clean monoclinic HfO2(-111) surface, band of the antisymmetric C-H stretch of CH3 bonded to N (the lower in wavenumber of 2 such; one mode per cell) at the reacting site after the step SiMe3(NMe2) → SiMe3* + NMe2*, supercell cross-section 1.3 nm² / rev-vdW-DF2 (remark: not checked against measurements; the product may have lower forms) / infrared intensity (per cell, field normal to the surface): 16 km/mol
Si(100)-(2×1):H,OH (one of each per dimer, OH at the same end of every dimer in a row), band of the C-H stretch of CH2 bonded to C and N (the lower in wavenumber of 2 such; one mode per cell) at the reacting site after the step O-H* + Hf(NEtMe)4 → O-Hf(NEtMe)3* + HNEtMe, supercell cross-section 1.2 nm² / PBEsol (remark: not checked against measurements; the product may have lower forms) / infrared intensity (per cell, field normal to the surface): 11 km/mol
bare germanium (001) surface with a 2×1 reconstruction, band of the wag of SiH2 bonded to Ge and Si (mixed with the twist of SiH2 bonded to Ge and Si; one mode per cell) at the reacting site after the step Si2H6(g) → Si2H5* + H* (at neighbouring atoms of two dimers in one row (bare Ge and bare Ge)), supercell cross-section 2.6 nm² / PBEsol (remark: not checked against measurements; the product may have lower forms) / infrared intensity (per cell, field normal to the surface): 18 km/mol
amorphous SiO2 with 4.1 OH per nm², band of the symmetric C-H stretch of CH2 bonded to two C (mixed with the symmetric C-H stretch of CH2 bonded to C and Si; one mode per cell) at the reacting site after the step O-H* + Si(nPr)Cl3 → O-Si(nPr)Cl2* + HCl, 1.5 nm² cell / PBEsol (remark: not checked against measurements; one small patch, and a learned potential made the glass; the product may have lower forms) / infrared intensity (per cell, field normal to the surface): 0.5 km/mol
β-Si3N4(0001) with 6.0 NH2/nm² and 6.0 NH/nm², band of the rock of NH2 bonded to Mo (one mode per cell) at the reacting site after the step N-MoF5* + NH3 → N-MoF4(NH2)* + HF (earlier: MoF6 binds at N-H and loses F as HF; one surface proton had also moved), supercell cross-section 1.5 nm² / PBEsol (remark: not checked against measurements; the product may have lower forms; rough, from few k-points) / infrared intensity (per cell, summed over both in-plane directions): 3.3 km/mol
bare ruthenium (0001) substrate, band of the wag of NH2 bonded to two Ru (one mode per cell) at the reacting site after the step NH3 → NH2* + H* (NH3 dissociates at a bond to H), supercell cross-section 1.0 nm² / r²SCAN+rVV10 (remark: not checked against measurements; the product may have lower forms) / infrared intensity (per cell, field normal to the surface): 0.1 km/mol
hydroxylated α-Al2O3(0001) surface with 15.3 bridging OH groups per nm², band of the antisymmetric deformation of CH3 bonded to N (mixed with the antisymmetric deformation of CH3 bonded to Si; 4 modes per cell) at the reacting site after the step O-H* + SiMe2(NMe2)2 → O-SiMe2(NMe2)* + HNMe2, supercell cross-section 1.4 nm² / PBEsol (remark: not checked against measurements; the product may have lower forms; rough, from few k-points) / infrared intensity (per cell, summed over both in-plane directions): 42 km/mol
H-terminated 4H-SiC(0001) (one H per surface Si atom), band of the symmetric Mo-O stretch of O bonded to Mo (one mode per cell) at the reacting site after the step Si-H* + MoO2Cl2 → Si-MoO2Cl* + HCl, supercell cross-section 1.0 nm² / r²SCAN+rVV10 (remark: not checked against measurements; the product may have lower forms) / infrared intensity (per cell, field normal to the surface): 6.3 km/mol